First-principles data

Q: What does HSE06 ΔSCF on r2SCAN geometries give for a Ga atom (with a share of the trapped electrons; neighbours O at 1.90, 1.95 and 1.95 Å; nearest metal Ga at 2.50 Å; 1.09 Å from the defect) at an O vacancy holding one H (charge -1; as H on metal; the missing O was bonded to 2 Ga and 2 Zn; nearest metals Ga at 1.1 Å, Ga at 1.7 Å, Zn at 2.5 Å, Ga at 3.2 Å and Zn at 3.4 Å) in amorphous oxide of Ga and Zn in the atomic ratio 2:1 (remark: not checked against measurements; a learned potential made the glass; metals trap two of the electrons, and in HSE06 such forms are almost never as stable as charge +1; includes a lasting rearrangement of the glass; without the cell's charged background, about 0.2 eV higher per unit of positive charge)?
A: The Ga 2p core-level binding energy shift relative to the Ga average in the defect-free film is -0.39 eV.

Q: What does HSE06 ΔSCF on r2SCAN geometries give for a Ga atom (with a share of the trapped electrons; neighbours O at 1.92, 1.95 and 2.20 Å; nearest metal Ga at 2.81 Å; 1.52 Å from the defect) at an O vacancy holding one H (charge -1; as H on metal; the missing O was bonded to 1 In and 3 Ga; nearest metals Ga at 1.5 Å, Ga at 2.1 Å, Ga at 2.1 Å, In at 2.3 Å and In at 3.5 Å) in amorphous In-Ga oxide (In:Ga = 1:5) (remark: not checked against measurements; a learned potential made the glass; metals trap two of the electrons, and in HSE06 such forms are almost never as stable as charge +1; without the cell's charged background, about 0.2 eV higher per unit of positive charge)?
A: The Ga 2p core-level binding energy shift relative to the Ga average in the defect-free film is -0.46 eV.

Task: estimate the HSE06 ΔSCF on r2SCAN geometries result for Y on Ga's site in CuAu-I ordered InGaAs2 [P-4m2] (In and Ga in alternate (001) planes (the real alloy is mostly random), charge 0, atom: Ga with 4 As at 2.43 to 2.49 Å, 4.3 Å from the defect) (remark: such values missed their lab check, which had only other elements; one k-point can split like atoms by about 0.3 eV).
Answer: E_B(Ga 2p) − E_B(Ga 2p, perfect crystal) -0.03 eV

Task: estimate the r2SCAN ΔSCF result for a Ga atom (with a share of the trapped electrons; neighbours O at 1.87, 2.00, 2.02 and 2.16 Å; nearest metal Ga at 2.40 Å; 3.44 Å from the defect) at interstitial H (charge -1; as a hydroxyl; nearest metals Ga at 2.5 Å, Ga at 2.5 Å, Ga at 2.6 Å, Ga at 2.7 Å and Ga at 2.7 Å) in amorphous-phase Ga2O3 (remark: not checked against measurements; a learned potential made the glass; metals trap two of the electrons, and in HSE06 such forms are almost never as stable as charge +1; includes a lasting rearrangement of the glass; without the cell's charged background, about 0.2 eV higher per unit of positive charge).
Answer: Ga 2p core-level binding energy shift relative to the Ga average in the defect-free film -0.51 eV

Task: estimate the HSE06 ΔSCF on r2SCAN geometries result for a pair made of a Ga dopant on a Hf site and a missing O atom in HfZrO4 [Pc] (polar orthorhombic phase, Hf and Zr in alternate (001) planes, charge -1, on the O site with 2 Hf at 2.04 to 2.14 Å and 1 Zr at 2.17 Å, atom: Ga with 3 O at 2.00 to 2.28 Å, part of the defect) (remark: such values missed their lab check, which had only other elements).
Answer: ΔE_B(Ga 2p) relative to Ga_Hf (q = -1) -0.56 eV

Q: What does HSE06 ΔSCF on r2SCAN geometries give for a Ga atom (neighbours O at 1.89, 1.90, 1.90 and 2.00 Å; H at 1.69 Å; nearest metal Ga at 2.87 Å; 1.69 Å from the defect) at an O vacancy holding one H (charge -1; as H on metal; the missing O was bonded to 1 In and 2 Ga; nearest metals Ga at 2.0 Å, In at 2.1 Å, Ga at 2.2 Å, Ga at 2.6 Å and Ga at 3.4 Å) in amorphous indium gallium zinc oxide with an atomic ratio of In:Ga:Zn = 2:3:1 (remark: not checked against measurements; a learned potential made the glass; it may ionize in a larger cell; metals trap two of the electrons, and in HSE06 such forms are almost never as stable as charge +1; without the cell's charged background, about 0.2 eV higher per unit of positive charge)?
A: The Ga 2p core-level binding energy shift relative to the Ga average in the defect-free film is -0.22 eV.

Q: What does HSE06 ΔSCF on r2SCAN geometries give for a Ga atom (neighbours O at 1.89, 1.98, 2.06 and 2.18 Å; H at 1.65 Å; nearest metal Zn at 2.81 Å; 1.65 Å from the defect) at interstitial H (charge -1; as H on metal; nearest metals Ga at 1.6 Å, Zn at 2.0 Å, Ga at 2.6 Å, Ga at 2.9 Å and Ga at 3.0 Å) in amorphous indium gallium zinc oxide with an atomic ratio of In:Ga:Zn = 1:3:2 (remark: not checked against measurements; a learned potential made the glass; usually not the lowest form at this charge; without the cell's charged background, about 0.2 eV higher per unit of positive charge)?
A: The Ga 2p core-level binding energy shift relative to the Ga average in the defect-free film is -0.15 eV.

Q: What does r2SCAN ΔSCF on HSE06 geometries give for a Ga atom (bonded to 4 N at 1.89 to 2.32 Å and 1 H at 1.94 Å; bonded to the added H; 6.0 Å into the Al0.25Ga0.75N from the interface at the Ga face (0001) of GaN) at interstitial H (charge +1; 4.9 Å into the Al0.25Ga0.75N from the interface at the N face (000-1) of GaN) in a stack of pseudomorphic Al0.25Ga0.75N/GaN(0001) (remark: atoms' shifts narrowly missed their lab check; one small model of the interface; the alloy is an ordered stand-in; includes this model's interface dipole)?
A: The ΔE_B(Ga 2p) with respect to the mean E_B inside the GaN without the defect is 1.17 eV.

Task: estimate the r2SCAN ΔSCF result for a Ga atom (with a share of the trapped electrons; neighbours O at 1.85, 1.87 and 1.91 Å; nearest metal In at 2.69 Å; 5.87 Å from the defect) at interstitial H (charge -1; as a hydroxyl; nearest metals Zn at 2.5 Å, In at 2.6 Å, In at 2.6 Å, Zn at 2.9 Å and Ga at 3.0 Å) in amorphous indium gallium zinc oxide with an atomic ratio of In:Ga:Zn = 2:2:1 (remark: not checked against measurements; a learned potential made the glass; metals trap two of the electrons, and in HSE06 such forms are almost never as stable as charge +1; includes a lasting rearrangement of the glass; without the cell's charged background, about 0.2 eV higher per unit of positive charge).
Answer: Ga 2p core-level binding energy shift relative to the Ga average in the defect-free film -0.79 eV

Task: estimate the HSE06 ΔSCF on r2SCAN geometries result for a Ga atom (neighbours O at 1.81, 1.83 and 1.84 Å; H at 1.65 Å; nearest metal Zn at 2.91 Å; 1.65 Å from the defect) at an O vacancy holding one H (charge -1; as H on metal; the missing O was bonded to 1 In, 1 Ga and 2 Zn; nearest metals Zn at 2.0 Å, Ga at 2.0 Å, In at 2.1 Å, Zn at 2.3 Å and Zn at 3.4 Å) in amorphous indium gallium zinc oxide with an atomic ratio of In:Ga:Zn = 1:1:2 (remark: not checked against measurements; a learned potential made the glass; it may ionize in a larger cell; metals trap two of the electrons, and in HSE06 such forms are almost never as stable as charge +1; without the cell's charged background, about 0.2 eV higher per unit of positive charge).
Answer: Ga 2p core-level binding energy shift relative to the Ga average in the defect-free film -0.22 eV

Task: estimate the HSE06 ΔSCF on r2SCAN geometries result for a Ga atom (neighbours O at 1.80, 1.85 and 1.90 Å; H at 1.60 Å; nearest metal In at 2.95 Å; 1.6 Å from the defect) at an O vacancy holding one H (charge -1; as H on metal; the missing O was bonded to 2 In and 1 Ga; nearest metals Ga at 2.1 Å, Ga at 2.3 Å, In at 2.6 Å, In at 2.8 Å and In at 3.5 Å) in amorphous-phase InGaZnO4 (remark: not checked against measurements; a learned potential made the glass; it may ionize in a larger cell; metals trap two of the electrons, and in HSE06 such forms are almost never as stable as charge +1; without the cell's charged background, about 0.2 eV higher per unit of positive charge).
Answer: Ga 2p core-level binding energy shift relative to the Ga average in the defect-free film -0.24 eV

Task: estimate the r2SCAN ΔSCF result for a Ga atom (with a share of the trapped electrons; neighbours O at 1.90, 1.90 and 1.91 Å; nearest metal Ga at 2.46 Å; 1.57 Å from the defect) at an O vacancy (charge 0; the missing O was bonded to 1 In and 2 Ga; nearest metals Ga at 1.3 Å, Ga at 1.6 Å, In at 2.2 Å, In at 3.4 Å and Ga at 3.4 Å) in amorphous indium gallium zinc oxide with an atomic ratio of In:Ga:Zn = 1:4:1 (remark: not checked against measurements; a learned potential made the glass).
Answer: Ga 2p core-level binding energy shift relative to the Ga average in the defect-free film -0.24 eV

Q: What does HSE06 ΔSCF give for a Ga atom (bonded to 4 O at 1.79 to 1.85 Å; 3.1 Å from the defect's centre; 2.1 Å into the amorphous InGa3Zn2O8 from the interface) at C on O's site with added H (charge +3; 0.7 Å into the amorphous InGa3Zn2O8 from the interface) in a stack of a-HfO2/a-InGa3Zn2O8 stack (remark: atoms' shifts narrowly missed their lab check; one small model of the interface; includes a wider rearrangement of the stack; atoms move off their sites; a lower structure may be missing)?
A: The Ga 2p core-level shift (CLS) referenced to the same atom in the defect-free cell is 0.75 eV.

Q: What does HSE06 ΔSCF on r2SCAN geometries give for a S dopant on a N site in wurtzite GaN [P63mc] (charge +1, atom: Ga with 3 N at 1.91 Å and 1 S at 2.25 Å, 2.3 Å from the defect) (remark: such values missed their lab check, which had only other elements)?
A: The E_B(Ga 2p) − E_B(Ga 2p, perfect crystal) is 0.75 eV.

Q: What does HSE06 ΔSCF on r2SCAN geometries give for a pair made of a Ga dopant on an Al site and a H interstitial in corundum (Al2O3) (charge +1, atom: Ga with 6 O at 1.86 to 2.28 Å, part of the defect) (remark: such values missed their lab check, which had only other elements)?
A: The ΔE_B(Ga 2p) relative to Ga_Al (q = 0) is 0.70 eV.

Task: estimate the HSE06 ΔSCF result for a Ga atom (bonded to 3 O at 1.78 to 1.95 Å and 1 N at 1.93 Å; bonded to the added N; 4.1 Å into the amorphous InGaZnO4 from the interface) at an O vacancy with added N (charge +2; spin moment 1 μB; 2.6 Å into the amorphous InGaZnO4 from the interface) in a stack of a-Al2O3/a-InGaZnO4 stack (remark: atoms' shifts narrowly missed their lab check; one small model of the interface; the mean of any spin-split line; includes a wider rearrangement of the stack; atoms move off their sites).
Answer: E_B − ⟨E_B⟩ for Ga 2p (average taken inside the amorphous InGaZnO4 without the defect) 0.30 eV